Computed values

rhombohedral TiVO₃ (R3̄)
functional: r²SCAN+U
electron effective mass in the ab plane: 6.7 mₑ
c-axis electron effective mass: 8.4 mₑ

orthorhombic BaInF₅ (Immm)
functional: r2SCAN meta-GGA
electron effective mass m_e* along the a direction: 0.58 mₑ
c-axis electron effective mass: 0.64 mₑ
electron effective mass along b: 0.68 mₑ